Calculated properties

* AbA–BcB–CaC–BcB–CaC–AbA-stacked 6-layer WS₂ slab, site letters run upward through the stack, cations lowercase and anions uppercase: HSE06 on r²SCAN+rVV10 geometries (remark: not checked against measurements) layer-resolved CBM weight (layer 5, numbered bottom to top) 0.00 %, layer-resolved CBM weight (layer 6, numbered bottom to top) 0.00 %
* 6-layer stack of BN in Ab Bc Ca Ab Bc Ab stacking, site letters run upward through the stack, cations lowercase and anions uppercase: HSE06 on r²SCAN+rVV10 geometries (remark: not checked against measurements) layer-resolved CBM weight (layer 5, numbered bottom to top) 40 %, layer-resolved CBM weight (layer 6, numbered bottom to top) 6 %